Computed values

| Compound | Symmetry | System | experiment | Method | Remark | Result |
|---|---|---|---|---|---|---|
| In2Li2SiSe6 | #9 | Mg at the In position (MgIn), site 4a at 0.02 0.4 0.31 | - | r2SCAN+rVV10 with HSE06 band edges | - | zero-phonon energy for electron capture at a centre of charge 0 1.84 eV; dFC (electron capture, initial charge state 0) 0.74 eV; average phonon energy for electron capture in charge state 0 26 meV; lower-bound estimate of the Huang–Rhys parameter S for electron trapping in charge state 0 28.4; classical NMP barrier (e⁻ capture, initial charge state 0) 0.40 eV; vertical emission energy for radiative electron capture by the 0 state 1.10 eV |
| Ga(IO3)3 (gallium iodate) | #173 | Li in an interstitial position (Li_i) | - | r2SCAN with HSE06 band edges | further charges may be stable | number of singly occupied orbitals in the +1 charge state 0.00; number of singly occupied orbitals in the 0 charge state 1 |
| Mg24Ho5(100) surface | #217 | terminated by 2 Mg, with 2 Ho beneath | - | r²SCAN | - | isotropic part of the surface stress tensor (positive for tension) 0.5 N/m |
| 4H-silicon carbide | - | F-Cl pair (F_i–Cl_C) | - | r²SCAN | at or just beyond a band edge in HSE06 | E(−/2−) - E_VBM 2.79 eV |
| AlMg2AgTe4 | #121 | electron self-trapping | - | r2SCAN+rVV10 | no self-trapped carrier was found | polaron stabilization energy 0.00 eV |
| BaMgF4 (barium magnesium fluoride) | #36 | single Ba ↔ Mg site swap, charge: 0 | - | r²SCAN | ends as another defect, in which an exchanged atom lies far from the site that it was given | formation energy of a pair of neighbouring anti-site defects 2.74 eV |
| GaInCu2Te2Se2(11-1) surface | #5 | Se-terminated, with In beneath and, on the other side, Cu-terminated, with Te beneath | - | r2SCAN+rVV10 | - | mean E_surf 0.52 J m-2; mean tensile surface stress averaged over in-plane directions 0.2 N/m |
| Si (silicon) | - | Si-Bi pair (Si_i–Bi_Si) | - | HSE06 | - | metastable E(3+/2+) - E_VBM 0.34 eV; metastable E_CBM - E(3+/2+) 0.80 eV; metastable E(2+/+) - E_VBM 0.29 eV; metastable E_CBM - E(2+/+) 0.86 eV |
| cubic germanium telluride(311) surface | #225 | terminated by a half layer of Ge, with Te beneath, from the bulk band edges | GeTe (R3m): electron affinity 4.2 eV (2e+20 carriers per cm³, from Al-Al2O3-GeTe junction, tunnelling) | HSE06 | - | conduction band minimum below the vacuum level 4.12 eV |
| ordered Hf0.8Ti0.2N | #87 | - | - | r²SCAN | - | total magnetic moment per atom 0.04 μB/atom |
| NiMg3O4 | #221 | - | - | r2SCAN+U | - | ΔE_hull 0.0 meV atom⁻¹; ρ_calc 4.38 g/cm³ |
| TaLaBa2O6 | #12 | Cr at the Ta position (CrTa) | - | r2SCAN with HSE06 band edges | - | E_ZPL (hole capture, initial charge -2) 2.72 eV; lattice relaxation energy for hole capture by the -2 charge state 0.88 eV; average phonon energy for hole capture in charge state -2 68 meV; lower-bound Huang-Rhys factor for capture of a hole by the defect with charge -2 13.0; classical barrier ΔEb for non-radiative hole capture in the -2 charge state 0.96 eV; emission peak energy for radiative hole capture in charge state -2 1.84 eV |